{"compound": "Ca5Si2N6", "space_group": "C2/m", "method": "GW (G0W0@r2SCAN)", "theoretical band gap [eV]": 4.22}
{"compound": "Sc8CO3N3", "space_group": "R-3m", "method": "r2SCAN", "theoretical band gap [eV]": 0.00}
{"compound": "Cs5Ce2F12", "space_group": "C2/m", "method": "HSE06", "theoretical band gap [eV]": 0.20}
{"compound": "Cu2NiO4 (copper nickel oxide)", "space_group": "C2/c", "method": "HSE06", "theoretical band gap [eV]": 1.57}
{"compound": "Rb2Te (rubidium telluride)", "space_group": "P63/mmc", "method": "HSE06", "theoretical band gap [eV]": 2.27, "lab value": "Rb2Te (phase not stated): band gap = 3.3 eV"}
{"compound": "La2GeSi3", "space_group": "Pmm2", "method": "r2SCAN", "theoretical band gap [eV]": 0.00}
{"compound": "Ag7NbS6 (silver niobium sulfide)", "space_group": "P1", "method": "r2SCAN", "theoretical band gap [eV]": 1.15}
{"compound": "LiSr3Os2O9 (lithium strontium osmium oxide)", "space_group": "P-3m1", "method": "HSE06", "theoretical band gap [eV]": 0.00}
{"compound": "EuHgPb intermetallic", "space_group": "P63mc", "method": "HSE06", "theoretical band gap [eV]": 0.00}
{"compound": "Cs5AuO2(CO3)", "space_group": "Pmm2", "method": "r2SCAN+rVV10", "theoretical band gap [eV]": 1.18}
{"compound": "LiCu2UCl8 (lithium copper uranium chloride)", "space_group": "P-1", "method": "r2SCAN+U", "theoretical band gap [eV]": 0.32}
{"compound": "C4H13Cl2N5O2", "space_group": "C2/c", "method": "HSE06", "theoretical band gap [eV]": 4.78}
{"compound": "Ba6Bi2SbI3", "space_group": "C2/m", "method": "r2SCAN+rVV10", "theoretical band gap [eV]": 1.10}
{"compound": "P2Br4", "space_group": "P-1", "method": "HSE06", "theoretical band gap [eV]": 2.90}
{"compound": "Rb3MgH5 (rubidium magnesium hydride)", "space_group": "I4/mcm", "method": "r2SCAN", "theoretical band gap [eV]": 3.46}
{"compound": "CaBiMn2O6 (calcium bismuth manganese oxide)", "space_group": "Pmn21", "method": "r2SCAN+U", "theoretical band gap [eV]": 0.00}
{"compound": "FeAl2O4", "space_group": "I41/amd", "method": "HSE06", "theoretical band gap [eV]": 3.41}
{"compound": "Na3MnOS3", "space_group": "Cmc21", "method": "HSE06", "theoretical band gap [eV]": 1.79}
{"compound": "VWIr2 intermetallic", "space_group": "Cmmm", "method": "r2SCAN", "theoretical band gap [eV]": 0.00}
{"compound": "K3ReO4", "space_group": "I-42m", "method": "HSE06", "theoretical band gap [eV]": 3.44}
{"compound": "Fe3RhAs8 (iron rhodium arsenide)", "space_group": "P2/m", "method": "HSE06", "theoretical band gap [eV]": 0.00}
{"compound": "Li3Rh2NpSe6 (lithium rhodium neptunium selenide)", "space_group": "C2/m", "method": "HSE06", "theoretical band gap [eV]": 1.24}
{"compound": "Rb2NaTmCl6 (rubidium sodium thulium chloride)", "space_group": "Fm-3m", "method": "HSE06", "remark": "4f levels left out", "theoretical band gap [eV]": 6.56}
{"compound": "EuGa2O(BO3)2", "space_group": "C2", "method": "r2SCAN", "theoretical band gap [eV]": 0.00}
{"compound": "GaPSe4", "space_group": "P21/c", "method": "HSE06", "theoretical band gap [eV]": 2.18}
{"compound": "NpSnCl5 (neptunium tin chloride)", "space_group": "P21/m", "method": "HSE06", "theoretical band gap [eV]": 3.01}
{"compound": "K3Ce2ThSe6 (potassium cerium thorium selenide)", "space_group": "C2/m", "method": "HSE06", "theoretical band gap [eV]": 0.00}
{"compound": "Hg3SiSe2F6", "space_group": "P-3m1", "method": "HSE06", "theoretical band gap [eV]": 3.88}
{"compound": "TlMnNpS4 (thallium manganese neptunium sulfide)", "space_group": "P21/m", "method": "HSE06", "theoretical band gap [eV]": 0.29}
{"compound": "LiTlHgF6", "space_group": "P-31c", "method": "HSE06", "theoretical band gap [eV]": 3.48}
{"compound": "HgP2", "space_group": "P43212", "method": "HSE06", "theoretical band gap [eV]": 1.82}
{"compound": "CsPuS2", "space_group": "R-3m", "method": "HSE06", "theoretical band gap [eV]": 1.54}